Ba3Se2S in P-3m1 (at 300 kelvin) was studied in r2SCAN+rVV10, where its frequency below which heat is carried (50%) equals 53 cm-1 and its frequency below which heat is carried (90%) equals 91 cm-1.

AgCuIn2Te4 in I-4 (at 300 K) was studied in r2SCAN+rVV10, where its frequency below which heat is carried (50%) equals 22 cm-1 and its frequency below which heat is carried (90%) equals 58 cm-1.

CoGeO3 in C2/c (at 300 kelvin) was studied in r2SCAN+U, where its frequency below which heat is carried (50%) equals 65 cm-1 and its frequency below which heat is carried (90%) equals 179 cm-1.

Within r2SCAN+U, ordered inverse spinel Mg2MnO4 (at 600 kelvin) is found to have a frequency below which heat is carried (50%) of 92 cm-1 and a frequency below which heat is carried (90%) of 221 cm-1.

Sr3VN3 in Cmcm (at 300 K) was studied in DFT (r2SCAN), where its frequency below which heat is carried (50%) equals 44 cm-1 and its frequency below which heat is carried (90%) equals 165 cm-1.

Within DFT (r2SCAN), Hf3Ni4Sb2As2 in I-42m (at 600 kelvin) is found to have a frequency below which heat is carried (50%) of 50 cm-1 and a frequency below which heat is carried (90%) of 111 cm-1.

Within r2SCAN+U, YCrTeO6 in P-31c (at 600 kelvin) is found to have a frequency below which heat is carried (50%) of 78 cm-1 and a frequency below which heat is carried (90%) of 218 cm-1.

Ba2RhNbO6 (barium rhodium niobium oxide) in P6_3/mmc (at 300 kelvin) was studied in DFT (r2SCAN), where its frequency below which heat is carried (50%) equals 61 cm-1 and its frequency below which heat is carried (90%) equals 219 cm-1.

Within DFT (r2SCAN), LuBiO3 in R3c (at 300 K) is found to have a frequency below which heat is carried (50%) of 40 cm-1 and a frequency below which heat is carried (90%) of 137 cm-1.

BiZrO4 (bismuth zirconium oxide) in P-1 (at 600 kelvin) was studied in DFT (r2SCAN), where its frequency below which heat is carried (50%) equals 47 cm-1 and its frequency below which heat is carried (90%) equals 284 cm-1.

Within r2SCAN+U, MnGe(BO3)2 in R-3 (at 600 kelvin) is found to have a frequency below which heat is carried (50%) of 102 cm-1 and a frequency below which heat is carried (90%) of 283 cm-1.

Fe6O7F5 in C2 (at 300 kelvin) was studied in r2SCAN+U, where its frequency below which heat is carried (50%) equals 77 cm-1 and its frequency below which heat is carried (90%) equals 205 cm-1.

Ca2CuRh3O8 in Cm (at 300 K) was studied in DFT (r2SCAN), where its frequency below which heat is carried (50%) equals 58 cm-1 and its frequency below which heat is carried (90%) equals 176 cm-1.

pauflerite (VO(SO4)) (at 300 kelvin) was studied in r2SCAN+U, where its frequency below which heat is carried (50%) equals 77 cm-1 and its frequency below which heat is carried (90%) equals 361 cm-1.

Ce3CuSiS7 in P6_3 (at 300 kelvin) was studied in DFT (r2SCAN), where its frequency below which heat is carried (50%) equals 37 cm-1 and its frequency below which heat is carried (90%) equals 95 cm-1.

δ-Y2S3 (at 300 kelvin) was studied in DFT (r2SCAN), where its frequency below which heat is carried (50%) equals 46 cm-1 and its frequency below which heat is carried (90%) equals 120 cm-1.